NbP in I41md, suspended (112)-oriented film, 0.44 nm in thickness,, Nb-terminated upper face, dissimilar lower face, 4 atomic layers, I ∥ [1-10] at 300 K
functional: PBEsol on rescaled r2SCAN geometries
remark: not checked against measurements; very sensitive to the Fermi level
G_ball/W: 0.366 G₀/nm
specific ballistic conductance G_b/A: 0.0653 ×10¹⁵ S/m²
(G_bal/A)/(G_bal/A)_bulk: 0.907
conductivity ratio σ/σ_bulk assuming equal, constant relaxation times: 0.386

gas-phase dipolar dissociation e⁻ + CrO → Cr⁺ + O⁻ + e⁻
functional: r2SCAN-D4//ωB97X-D3(BJ)
remark: not checked against measurements
thermodynamic threshold (T = 0 K): 10.55 eV

H2PO4⁻-promoted Si–O bond hydrolysis of the SiO2 cluster model Si(OSiH3)2(OH)-OSiH3 in water, associative pathway, 3 additional explicit waters, etchant concentration 1 mol/L
functional: r2SCAN-D4/SMD//B3LYP-D4
remark: this method missed its lab check; in ωB97M-V/SMD it lies below a neighboring minimum, so is no barrier from that side
relative Gibbs energy of the third transition state (hydrogen transfer, 25 °C, separated reactants = 0): 45.8 kJ mol⁻¹
relative Gibbs energy of TS4 (Si-O bond breaking, 25 °C, separated reactants set to zero): 52.7 kJ mol⁻¹

PtAl in P213, free-standing 0.73 nm thick (100) film, 6 atomic layers, both faces Al/Pt-terminated and cut 0.92 Å above the next Al/Pt layer, 300 K, current along the less conductive in-plane <100> axis
functional: RPBE on rescaled r2SCAN geometries
remark: not checked against measurements
conductance per unit width in the ballistic limit (Fermi energy shifted by -0.2 eV): 4.84 G₀/nm
conductance per unit width in the ballistic limit (Fermi energy shifted by -0.1 eV): 4.76 G₀/nm
conductance per unit width in the ballistic limit (Fermi energy shifted by +0.1 eV): 4.54 G₀/nm
conductance per unit width in the ballistic limit (Fermi energy shifted by +0.2 eV): 4.25 G₀/nm

Si in Fd-3m, ordered alloy with Sn substituting for 1 of 16 Si atoms, charge-neutral Si15Sn cell with F-43m symmetry, under [111] uniaxial tensile stress, remaining stresses zero
functional: r²SCAN
elastic strain energy per atom under a tensile strain of 15%: 213.0 meV per atom
elastic strain energy per atom under a tensile strain of 17.5%: 272.8 meV per atom
elastic strain energy per atom under a tensile strain of 20%: 332.5 meV per atom
elastic strain energy per atom under a tensile strain of 22.5%: 387.4 meV per atom

a-Si3N4 with 4.3 NH2/nm² and 4.3 NH/nm², reaction Ru(C6H6)(chd) → Ru(C6H6)* + chd (Ru(C6H6)(chd) = (benzene)(1,3-cyclohexadiene)ruthenium), supercell area 1.16 nm², p_gas = 10 Pa
functional: transition-state theory on optB88-vdW//r2SCAN+rVV10
remark: r2SCAN+rVV10 missed its lab check on sticking probabilities; a lower path may exist; an upper limit; from a constrained structure, not a true saddle; its edge-sharing tetrahedra may be unusually reactive; one patch of a glass that a learned potential made; the slab has a lower form; with estimated vibrations
activation energy for reaction out of the adsorbed state from the Arrhenius equation at 250 °C: 2.44 eV
base-10 logarithm of the unimolecular rate constant from the adsorbed state in s⁻¹ at 250 °C: -10.2
base-10 logarithm of the reactive sticking coefficient, 250 °C: -19.2

Si–Si bond-breaking reaction of SiH2(SiH3)-SiH3, a cluster model for silicon, with HF plus HCl in water, direct mechanism with no adduct intermediate, 3 additional explicit waters, preformed etchant complex at 1 mol/L
functional: PBE0-D3(BJ)/SMD//B3LYP-D4
remark: this method missed its lab check; a structure keeps a stray imaginary mode
ΔG_RC relative to isolated reactants (T = 25 °C): 30.8 kJ mol⁻¹

a-In-Ga-O (cation ratio In:Ga = 1:5), 12 In atoms, melt-quench model no. 2, without defects
functional: LAK on r2SCAN geometries
remark: such values missed their lab check, which had only other elements; a learned potential made the glass
mean absolute ¹¹⁵In quadrupolar coupling constant C_Q over all sites: 231 MHz
mean absolute ¹¹⁵In quadrupolar coupling constant C_Q over the 3 sites coordinated by 5 O atoms: 222 MHz
mean absolute ¹¹⁵In quadrupolar coupling constant C_Q over the 9 sites coordinated by 6 O atoms: 234 MHz

gas-phase reaction GeMe3F → GeMe3 + F
functional: PBE0-D3(BJ)
enthalpy of bond dissociation at 298 K: 545.0 kJ mol⁻¹
entropy of reaction, ΔS_rxn (T = 298 K, P = 1 bar): 141 J/(mol K)

N2O/W(110), clean surface, molecular adsorption, coverage 0.88 nm⁻²
functional: r2SCAN+rVV10
remark: at best metastable, as a reacted form is lower in r2SCAN+rVV10
shortest N_ads–W_surf bond distance: 2.05 angstrom
shortest O_ads–W_surf bond distance: 2.01 angstrom
largest change in nitrogen-nitrogen bond length on adsorption: 0.262 angstrom
largest-magnitude change in N-O bond length on adsorption (signed): 0.257 angstrom

H atom loss from gaseous SnH2(PH3) to form SnH(PH3)
functional: PBE0-D3(BJ)//ωB97X-D3(BJ)
remark: not checked against measurements
dissociation energy at 0 K: 2.56 eV

reaction Ru(cymene)(chd)(g) + 16 HCOOH(g) → Ru(s) + 32 CO(g) + 27 H2(g), chd: 1,3-cyclohexadiene, cymene: p-cymene
functional: r2SCAN+rVV10//rev-vdW-DF2
remark: this method missed its lab check, putting depositions too far uphill
ΔE_elec of reaction: 44.34 eV
Gibbs free energy of reaction at 200 °C and 1 bar partial pressure of each gas: 9.35 eV
Gibbs free energy of reaction at 300 °C and 1 bar partial pressure of each gas: 3.53 eV
Gibbs free energy of reaction at 400 °C and 1 bar partial pressure of each gas: -2.33 eV

gas-phase oxidative addition NbCp(CO)3 + SiH4 → NbH(SiH3)Cp(CO)3
functional: transition-state theory with Eckart tunneling on ωB97M-V//ωB97X-D3(BJ)
remark: this method missed its lab check on rates; in ωB97M-V at 300 °C it's limited by collisions, so only an upper bound; overstated, as the saddle lies below the reactants; may be far slower at low pressure
log10 of the per-collision reaction probability at 100 °C in the high-pressure limit: 0.0
log10 of the per-collision reaction probability at 200 °C in the high-pressure limit: 0.0
log10 of the per-collision reaction probability at 300 °C in the high-pressure limit: 0.0
log10 of the per-collision reaction probability at 400 °C in the high-pressure limit: 0.0

amorphous InGaZnO4 at zero adsorbate coverage, etch step *In + *OH + HF(g) → *In-F + H2O(g) (HF turning OH into H2O, with its F going to In; once the site has reacted with 1 HF), cell area 1.16 nm²
functional: RPBE//r2SCAN+rVV10
remark: not checked against measurements; one patch of a glass that a learned potential made
energy barrier from the adsorbed state: 0.27 eV
apparent activation barrier relative to the separated reactants: 0.10 eV
transition-state energy relative to the adsorbed products: 0.19 eV
overall activation energy with desorption included, taken as the largest climb from any state to a later one: 0.27 eV

cubic BAs, interstitial H atom (H_i), q = -1, defect density 1×10²⁰ cm⁻³, RTA at 300 K, without phonon-carrier scattering
functional: PBEsol (partly with r2SCAN force constants) + T-matrix and Boltzmann transport
remark: the same calculation in r2SCAN missed its lab check on dopants that give free carriers; from a small supercell, whose images affect the defect strongly
phonon frequency f_50 at 50% of the accumulated κ_ph: 3.4 THz
Λ_ph at 50% cumulative κ_ph: 200 nm

the aqueous cleavage of the Si-O bond of Si(OSiH3)2(CH3)-OSiH3 (a cluster model of a low-k organosilicate) by HF with HCl, 3 further explicit waters, etchant at 1 mol/L, its parts already together, associative path
functional: ωB97M-V/SMD//B3LYP-D4
remark: this method missed its lab check
Gibbs free energy barrier at 25 °C (largest rise from the reactants or any preceding minimum): 75.4 kJ mol⁻¹
decadic logarithm of the Eyring–Polanyi rate per bond in s⁻¹ at 25 °C with the pre-formed etchant complex at 1 mol dm⁻³: -0.4